We ran r²SCAN+rVV10 on La8Ge3Sb3 (space group C2, #5) and found that its theoretical band gap with SOC is 0.00 eV.
When ZrTa2C (space group Cmmm, #65) is calculated with r²SCAN, the theoretical band gap with SOC is 0.00 eV.
When KPaOS2 (space group P4/mmm, #123) is calculated with r²SCAN, the electron band mass is 4.40 m_0.
When V12Ga3Sn (space group Pmmm) is calculated with r²SCAN, the modulus of rigidity is 60.7 GPa, the E-modulus is 158 GPa, the Poisson's ratio is 0.30, the volumetric mass density is 6.88 g/cm3, the K is 135 GPa and the universal elastic anisotropy index is 0.20.
We ran r²SCAN+U+rVV10 on LiWCl6 (space group P1, #1) and found that its paramagnetic Curie temperature θ_p is 4.6 K.
When MoNiPt6 (space group C2/m, #12) is calculated with r²SCAN, the mean atoms-in-molecules (AIM) basin volume for Mo is 11.9 Å3, the mean atoms-in-molecules (AIM) basin volume for Ni is 10.3 Å3 and the mean atoms-in-molecules (AIM) basin volume for Pt is 16.0 Å3.
When In5Bi2 (space group C2/m) is calculated with r²SCAN+rVV10, the PDOS(E_F) of indium 5s orbitals per eV per atom of In is 0.11, the PDOS(E_F) of indium 5p orbitals per eV per atom of In is 0.29, the PDOS(E_F) of bismuth 6s orbitals per eV per atom of Bi is 0.044 and the PDOS(E_F) of bismuth 6p orbitals per eV per atom of Bi is 0.47.
When La3Pt8Ga (space group R3m, #160) is calculated with r²SCAN, the mean atoms-in-molecules (AIM) basin volume for La is 19.6 Å3, the mean atoms-in-molecules (AIM) basin volume for Pt is 20.0 Å3 and the mean atoms-in-molecules (AIM) basin volume for Ga is 17.2 Å3.